First-principles data

At the r2SCAN, for the best-conducting or the mean polarisation level, orthorhombic LuPtGe (Pnma, #62) (wavelength: 633, thickness: 10) shows an energy of the lowest plasmon for the best-conducting or the mean polarisation of 16.61 eV.
According to r2SCAN+rVV10, for the best-conducting or the mean polarisation, B2 CuBe (wavelength: 633, thickness: 10) has an energy of the lowest plasmon for the best-conducting or the mean polarisation of 3.26 eV.
According to r2SCAN, for the best-conducting or the mean polarisation, orthorhombic LuIrGe (Pnma, #62) (wavelength: 633, thickness: 10) has an energy of the lowest plasmon for the best-conducting or the mean polarisation of 19.04 eV.
At the r2SCAN, for the best-conducting or the mean polarisation level, hexagonal ZrNiP (P6₃/mmc, #194) (wavelength: 633, thickness: 10) shows an energy of the lowest plasmon for the best-conducting or the mean polarisation of 17.67 eV.